Computed values

At the DFT (LDA) level, Al4As3P (Pm-3m, #221) shows an enthalpy of mixing ΔH_mix from the Fm-3m end members AlAs and AlP of 13.83 meV per atom and a highest zone-center phonon frequency of the computed cell of 259.7 cm-1.